- AgCo7Ta4 (space group R-3m, no. 166): r2SCAN+rVV10 net magnetic moment μ 0.96 μ_B/atom
- AuCu3InDy (space group R3m, no. 160): HSE06 hybrid DFT spin polarization near the Fermi level -20.93 %, largest atomic spin magnetic moment 5.038 μB